H/Si(110) (initially one H atop each surface Si) with 2.4 × 10¹⁴ cm⁻² of the H replaced by F, recoil ejection of SiF from the surface, kick along the outward normal to the group SiF as a whole, which has 3 Si-Si bonds to the surface and whose Si lies 1.31 Å below the highest atom, 1.25 nm² cell at 0 K, one trajectory after a recoil of 10.07 eV | r2SCAN molecular dynamics | max atomic displacement (slab atoms, at the time of SiF escape): 0.56 Å